Computed values

Task: estimate the r2SCANh result for Ca2PdSn(SO4)6 (R3, rhombohedral).
Answer: net magnetic moment μ 0.00 μB/atom

Task: estimate the r2SCAN+rVV10 result for K3SnBS5 (P-1, triclinic).
Answer: net magnetic moment μ 0.00 μB/atom

Q: What does r2SCAN+rVV10 give for CsHf2Ti4GaSi9Te2 (P-4m2, tetragonal)?
A: The net magnetic moment μ is 0.00 μB/atom.

Q: What does r²SCAN give for Na2Se2O5 (P2_1/m, monoclinic)?
A: The net magnetic moment μ is 0.00 μB/atom.

Q: What does HSE06+D3 give for NaLiCdSnS4 (Pc, monoclinic)?
A: The net magnetic moment μ is 0.00 μB/atom.

Q: What does r²SCAN give for Ge9N10 (P6_3/m, hexagonal)?
A: The net magnetic moment μ is 0.00 μB/atom.

Task: estimate the r²SCAN result for PbInGe4N7 (P31c, trigonal).
Answer: net magnetic moment μ 0.00 μB/atom

Q: What does r²SCAN give for PaCo4Te (R3m, rhombohedral)?
A: The net magnetic moment μ is 0.84 μB/atom.

Task: estimate the r²SCAN result for LiMgAlS3 (Cc).
Answer: net magnetic moment μ 0.00 μB/atom

Task: estimate the revTPSS result for Cu3Cd2Ge (P4_132, cubic).
Answer: net magnetic moment μ 0.00 μB/atom

Q: What does r2SCAN+rVV10 give for (CO2)(PF5)2 (R-3m, rhombohedral)?
A: The net magnetic moment μ is 0.00 μB/atom.

Q: What does r²SCAN give for CuPtS2 (Pmmm, orthorhombic)?
A: The net magnetic moment μ is 0.00 μB/atom.